Simulation summary

formula	system	theory	remark	relative energy (bulk P42/mnm rutile plus free HF at 0 K taken as zero) [meV per cation]
freestanding rutile-type TiO2 (P42/mnm) nanosheet with (110) faces and a thickness of 4 cation layers	2×1 cell, with 4 HF taken up on each face per 38 Å² cell	LDA on r²SCAN+rVV10 geometries	not checked against measurements; these methods wrongly put other TiO2 phases below rutile	-378.9